DFT results

[r²SCAN+rVV10] Ca2GaGeN (space group P21/m): shear modulus G = 44 GPa, Young modulus = 108 GPa
[r²SCAN+U] triclinic Cs3Cu4Hg(SO4)8 (space group P1): shear modulus G = 18 GPa, Young modulus = 47 GPa
[r²SCAN+rVV10] orthorhombic CsPbIBr2 (space group Pnma): shear modulus G = 7 GPa, Young modulus = 19 GPa
[r2SCAN] tetragonal CaPd2Zn9 (space group I41/amd): shear modulus G = 21 GPa, Young modulus = 59 GPa
[r²SCAN+rVV10] trigonal Bi4CdSe7 (space group P-3m1): shear modulus G = 20 GPa, Young modulus = 52 GPa
[r2SCAN] rhombohedral La2Rh3Ge (space group R-3m): shear modulus G = 36 GPa, Young modulus = 98 GPa
[r²SCAN+rVV10] rhombohedral Rb2Zn3F8 (space group R-3m): shear modulus G = 16 GPa, Young modulus = 44 GPa
[r2SCAN] Pt: shear modulus G = 50 GPa, Young modulus = 142 GPa; vs expt.: shear modulus = 62 GPa, Young's modulus = 168 GPa (isotropic)
[r2SCAN] rhombohedral DyHf4Ru5 (space group R-3m): shear modulus G = 95 GPa, Young modulus = 243 GPa
[r2SCAN] triclinic Ba2PbO3 (space group P-1): shear modulus G = 18 GPa, Young modulus = 45 GPa
[r²SCAN+rVV10] orthorhombic CuAu6Al2 (space group Fmmm): shear modulus G = 24 GPa, Young modulus = 68 GPa
[r2SCAN] orthorhombic PtGe4 (space group Ccce): shear modulus G = 61 GPa, Young modulus = 151 GPa
[r²SCAN+rVV10] orthorhombic MgB2C2 (space group Cmce): shear modulus G = 113 GPa, Young modulus = 276 GPa
[r²SCAN+rVV10] GaSnSb (space group P-3m1): shear modulus G = 28 GPa, Young modulus = 71 GPa
[r2SCAN] Mn3CoSi (space group P213): shear modulus G = 87 GPa, Young modulus = 214 GPa
[PBEsol] tetragonal YHfSn (space group P4/nmm): shear modulus G = 38 GPa, Young modulus = 99 GPa